Computed values

compound	space group	case	method	remark	energy of formation [eV]
SrGa2	P6/mmm, #191	neutral oxygen in an interstitial position, in the strontium-rich limit, using a cell of 24 atoms	DFT-PBEsol	-	-3.31
Al2CO	P-6m2, #187	neutral oxygen vacancy, supercell size: 32 atoms, reference: pure elements	DFT-PBEsol	-	5.56
MgTiCo6C2	P4/mmm, #123	neutral carbon vacancy, supercell size: 40 atoms, reference: pure elements	SevenNet-0 (machine-learned potential)	-	1.02
ordered KO3Br0.5Cl0.5	R3m, #160	neutral potassium vacancy (site 1 of 2), supercell size: 70 atoms, reference: pure elements	DFT (LDA)	doubtful: it includes the strain energy of another functional's geometry	5.45
Lu2LaIn5Ga4	Pmm2, #25	neutral indium vacancy (site 2 of 5), supercell size: 24 atoms, reference: pure elements	revPBE	doubtful: it includes the strain energy of another functional's geometry	0.33
ordered Ta0.2Nb0.8N	P-6m2, #187	neutral niobium vacancy (site 1 of 2), supercell size: 40 atoms, reference: pure elements	rev-vdW-DF2	doubtful: it includes the strain energy of another functional's geometry	3.86
BiSb3S2Te4	P1	neutral Te-on-Sb antisite (site 2 of 3), 30-atom cell, from the pure elements	vdW-DF-cx	-	0.90
hexagonal Laves phase ScRu2	-	neutral ruthenium vacancy (site 1 of 2), in the ruthenium-rich limit, using a cell of 36 atoms	DFT-PBE	-	1.58